DFT results

We ran optB88-vdW//rev-vdW-DF2 on SiH2SiH(a) → SiH2(a) + SiH(a), CoSi2(110), Co/Si termination (remark: the same calculation in rev-vdW-DF2 missed its lab check; the barrier may be far too high, as the path may not begin at the reactant's lowest pose; no saddle, as the path falls straight to the products) and found that its activation energy along the proposed path, from the adsorbed reactant is 0.70 eV. We ran r2SCAN+rVV10//rev-vdW-DF2 on the elementary step CNH* → NH* + C* on Ti5Si3(0001) with mixed Si/Ti termination (remark: the same calculation in rev-vdW-DF2 missed its lab check; run without spin, with rev-vdW-DF2's change with spin added; the program warned about an electronic state; an adsorbed atom has sunk below the surface; no saddle was found on the path) and found that its activation energy along the proposed path, from the adsorbed reactant is 0.01 eV.